DFT results

crystal, space group, theory, result
magnesium orthotellurate, Ia-3, HSE, theoretical minimum direct band gap 4.19 eV
CuAuAl2O4, R-3m, HSE, theoretical minimum direct band gap 2.75 eV; theoretical band gap with SOC 2.14 eV; crystallographic density D_x 7.45 g/cm³; E_hull (compound itself excluded from the hull) 88 meV per atom